First-principles data

When Ce2PuSb2N2 in C2/m is calculated with r²SCAN, the size of the N NMR quadrupolar coupling C_Q is 0.227 MHz and the highest zero-field quadrupole resonance frequency of the N nuclei is 0.207 MHz. When Hf₂RuPd intermetallic in Fm-3m is calculated with r²SCAN, the position of the reflectivity dip is 550 nm and the reflectivity at the bottom of the spectral dip is 36 %. We ran r²SCAN+rVV10 on cesium potassium thallium oxide (Cs₂KTlO₃) in C2/m and found that its number of electrons in occupied 6p states per Tl atom is 0.9, its centroid of the occupied Tl 6p PDOS (E_VBM = 0) is -2.11 eV, its number of electrons in occupied 2p states per O atom is 5.1 and its centroid of the occupied O 2p PDOS (E_VBM = 0) is -0.76 eV. We ran HSE06 on Cd(SeH)Br in C2/m and found that its calculated minimum direct band gap is 3.37 eV and its calculated band gap with SOC is 3.10 eV.